1. LiBa2OsN4 (P2_1/m, No. 11): r2SCAN calculated Eg (with SOC) 0.00 eV
2. AlIrO4 (Cmmm): r2SCAN R at λ = 450 nm 27 %, R at λ = 550 nm 24 %, R at λ = 633 nm 20 %, R at λ = 650 nm 19 %
3. BaSrGe3 (Cmcm, No. 63): r2SCAN n(Ba 5p) per atom summed over filled states 6.0, occupied Ba 5p band center relative to the Fermi level -13.73 eV, n(Ge 4s) per atom summed over filled states 1.6, occupied Ge 4s band center relative to the Fermi level -8.25 eV, n(Ge 4p) per atom summed over filled states 3.3, occupied Ge 4p band center relative to the Fermi level -2.44 eV
4. Cs2NiCrS4 (Fddd, No. 70): r2SCAN+rVV10 total magnetic moment per atom 0.00 μB/atom
5. SrAgGa2Ge (Imm2, No. 44): r2SCAN electric field gradient Vzz at Sr 1.79 ×10²¹ V/m², ηQ(Sr) 0.18, magnitude of e²qQ/h at the Sr site 13.2 MHz, highest Sr NQR frequency 2.19 MHz, electric field gradient Vzz at Ag -5.74 ×10²¹ V/m², ηQ(Ag) 0.49
6. Pd4Cu3Te (Fmmm, No. 69): r2SCAN cell volume per atom 14.6 Å³/atom
7. W2MoTe2Se4 (P3m1, No. 156): r2SCAN shifted to the HSE06 gap with spin–orbit coupling real part of the refractive index at 589 nm with the electric field perpendicular to c 4.60, RI at 589 nm (along c) 3.41
8. Ga3Sn2 (R-3m): r2SCAN nearest-neighbour Ga–Ga distance 2.67 angstrom, nearest-neighbour bond length d(Ga–Sn) 2.88 angstrom